DFT results

* Sb4SSe3I4 (space group Pm), neutral Sb vacancy (site 2 of 4), 24-atom cell: PBE+D3(BJ) average outward relaxation of the first-neighbor shell around the defect -0.469 Å, largest atomic shift in the host crystal 2.040 Å
* SnO2 (space group I4/m), (100) surface, 5.3 Å film: DFT-PBEsol mean NN distance 2.027 Å, distance between the top and bottom atomic planes of the slab 4.797 Å, shortest nearest-neighbor distance 2.001 Å
* Bi3SbSe3Te3 (space group Pm), sheet, 1 layer: PET-MAD-S 1.6+D3(BJ) (machine-learned potential) energy of cleavage 0.34 J/m²
* intermetallic TaCo₂ (space group Fd3̄m), Pt on the Co site (PtCo), 1 out of 16: r²SCAN+rVV10 (remark: doubtful: it includes the strain energy of another functional's geometry) energy of substitution -0.43 eV
* triarsenic acid (H₅As₃O₁₀) (space group P1̄), freestanding sheet, thickness 1 layer: r²SCAN+D4 average electron effective mass 0.73 m0
* intermetallic Ni₃Sn₄ (space group C2/m), (001) surface plane, film thickness 9.9 Å: DFT (LDA) work function Φ 4.57 eV
* iridium sesquiselenide (Ir₂Se₃) (space group Pbcn), (010) surface plane, film thickness 6.3 Å: DFT-PBE calculated E_gap 0.00 eV
* O1-cobalt(IV) oxide (space group P3̄m1): DFT (LDA) Fermi-surface average of vF 1.524 10⁵ m/s
* yttrium monoantimonide (YSb) (space group F4̄3m), Ca on the Y site (CaY), 1 out of 16: DFT (r2SCAN) energy of substitution 1.23 eV
* potassium lithium zinc sulfide (KLiZnS₂) (space group I4̄m2), (100) surface plane, film thickness 7.8 Å: MS2 calculated E_gap 3.13 eV
* zinc-blende GaN (space group F-43m), Si substituting for Ga, 1 in 16: PET-OMAD-S (machine-learned potential) energy of substitution -1.47 eV
* lithium silver copper antimonide (Li₄AgCuSb₂) (space group R3m), (112̄0) surface plane, film thickness 11.5 Å: r²SCAN+D4 E_surf 0.64 J/m²
* HfNCl (space group Pmmn), neutral N vacancy, 24-atom cell: PBE+D3(BJ) average outward relaxation of the first-neighbor shell around the defect 0.035 Å, largest atomic shift in the host crystal 0.101 Å
* β-MgPd₃, Ce on the Mg site (CeMg), x_Ce = 11.1%: DFT-PBE (remark: doubtful: the average over energy may be far from the value at the Fermi level itself, and can even change the other way) DOS within ~0.4 eV of EF 0.849 states/eV per atom
* trigonal barium silicide (space group P3̄m1), Sr on the Ba site (SrBa), 1 out of 9: DFT-PBE energy of substitution 0.07 eV
* magnesium cadmium oxide (MgCd₂O₃) (space group Cm): SevenNet-l3i5 (machine-learned potential) ΔHf -1.53 eV atom⁻¹
* intermetallic NiAgCu₄ (space group Cm): EAM (force field) (remark: doubtful: it relaxed to a cell whose proportions differ from the given one's by over 8%; without LO-TO splitting) maximum zone-center phonon frequency (no LO-TO splitting) 244 cm^-1
* AlB2-type HfB2 (space group P6/mmm), (11-20) surface, 10.9 Å film: DFT-PBEsol mean NN distance 2.008 Å, distance between the top and bottom atomic planes of the slab 9.504 Å, shortest nearest-neighbor distance 1.725 Å
* iridium ditelluride (IrTe₂) (space group C2/m): PET-OMat-S (machine-learned potential) ΔHf -0.28 eV atom⁻¹
* tantalum tungsten selenide (TaW₃Se₈) (space group Pmm2), Bi on the Se site (BiSe) (site 2 of 4), x_Bi = 6.25%: rev-vdW-DF2 DOS within ~0.4 eV of EF 0.246 states/eV per atom
* ordered Sn₀.₂₅Ge₀.₆₂₅Si₀.₁₂₅ (space group P3m1), In on the Sn site (InSn) (next to 1 Ge and 3 Si), x_In = 25%: DFT (r2SCAN) (remark: doubtful: the smearing may have much effect on the result) net spin magnetization integrated over the cell 0.195 μB, highest spin moment of any atom 0.026 μB
* Hf₂ZrVTiN₅ (space group Imm2): DFT-PBE DOS within ~0.4 eV of EF 0.441 states/eV per atom, degree of spin polarisation around EF 16.70 %, highest spin moment of any atom 1.145 μB
* AlGaSe2, sheet: PBE+D3 (remark: doubtful) electron affinity 3.45 eV
* ordered CdS₀.₂Se₀.₈ (space group R3m), Al on the Cd site (AlCd) (site 1 of 5), x_Al = 6.67%: DFT-PBE length of lattice vector a 4.345 Å, unit cell dimension c 53.09 Å, average distance from the dopant site to its 4 nearest neighbors 2.424 Å, per-atom volume change ΔV/V0 -0.348 %
* indium tribromide (InBr₃) (space group C2/m), freestanding sheet, number of layers: 2: PBE+D3(BJ) energy of cleavage 0.19 J/m²
* ordered Ga₀.₅Al₀.₅N (space group P3m1), (112̄0) surface plane, film thickness 6.3 Å: DFT-PBE electron affinity 3.67 eV
* Fe3Ge (space group Pm-3m), (111) surface, 6.2 Å film: DFT-PBEsol work function Φ 4.85 eV
* WHfMoReSe₈ (space group Pmm2): r²SCAN+rVV10 (remark: doubtful: it includes the strain energy of another functional's geometry) ΔE_mix vs. Pmm2 WMo₂ReSe₈ and Pmm2 WHf₂ReSe₈ 40.39 meV atom⁻¹
* hafnium tin sulfide (HfSn₂S₆) (space group C2/m), freestanding sheet, number of layers: 2: HSE06@PBE calculated direct band gap 2.327 eV
* intermetallic Co₃Ir (space group Pm3̄m): DFT-PBEsol net magnetic moment μ 0.89 Bohr magnetons per atom
* CdP2 (space group Pna21), neutral P interstitial, 24-atom cell: DFT (r2SCAN) largest atomic shift in the host crystal 0.875 Å
* Ti₅C₂N₃ (space group C2/m), Pb on the Ti site (PbTi) (next to 4 C and 2 N), 1 out of 15: PET-OMat-S (machine-learned potential) energy of substitution 9.15 eV